Calculated properties

rev-vdW-DF2 run on the reaction Al(N(CH3)2)2* → Al(N(CH3)2)* + N(CH3)2* on Al/Ir-terminated IrAl(110) finished: Al-N distance in the transition state (breaking bond) = 2.62 Å, magnitude of the transition state's imaginary frequency (rigid slab) = 173 cm-1, net Bader charge on the adsorbate in the transition state = 0.62 e, zero-point correction to the forward barrier = -0.06 eV
rev-vdW-DF2 run on reaction Al(N(CH3)2)(Cp)* → Al(Cp)* + N(CH3)2* on Al-terminated RuAl(100) finished: Al-N distance in the transition state (breaking bond) = 4.40 Å, magnitude of the transition state's imaginary frequency (rigid slab) = 50 cm-1, net Bader charge on the adsorbate in the transition state = -0.97 e, zero-point correction to the forward barrier = -0.08 eV
rev-vdW-DF2 run on the reaction Al(CH3CH(CH2)CH3)(iPr-amd)* → Al(CH3CH(CH2)CH3)* + iPr-amd* on Al-terminated θ-CuAl2(001), iPr-amd: N,N'-diisopropylacetamidinate (remark: the saddle has no imaginary mode on a rigid slab; DFT didn't follow the whole path) finished: Al-N distance in the transition state (breaking bond) = 3.32 Å, zero-point correction to the forward barrier = -0.04 eV
rev-vdW-DF2 run on Al(N(CH3)2)2(C5H5)* → Al(N(CH3)2)(C5H5)* + N(CH3)2* on NiAl(110) (Al/Ni termination) finished: Al-N distance in the transition state (breaking bond) = 3.30 Å, magnitude of the transition state's imaginary frequency (rigid slab) = 61 cm-1, net Bader charge on the adsorbate in the transition state = -0.43 e, zero-point correction to the forward barrier = -0.05 eV
rev-vdW-DF2 run on the reaction Al(CH3CH(CH2)CH3)2(Me-amd)* → Al(CH3CH(CH2)CH3)2* + Me-amd* on Al/Sc-terminated Al3Sc(111), Me-amd: N,N'-dimethylacetamidinate finished: Al-N distance in the transition state (breaking bond) = 2.89 Å, magnitude of the transition state's imaginary frequency (rigid slab) = 72 cm-1, net Bader charge on the adsorbate in the transition state = -0.96 e, zero-point correction to the forward barrier = -0.04 eV
rev-vdW-DF2 run on amidinate ligand loss Al(Me-amd)(CH3)2* → Al(CH3)2* + Me-amd* on mixed Al/Co-terminated CoAl(110), Me-amd: N,N'-dimethylacetamidinate (remark: the barrier may be far too high, as the path may not begin at the reactant's lowest pose) finished: Al-N distance in the transition state (breaking bond) = 2.54 Å, magnitude of the transition state's imaginary frequency (rigid slab) = 43 cm-1, net Bader charge on the adsorbate in the transition state = -0.23 e, zero-point correction to the forward barrier = 0.04 eV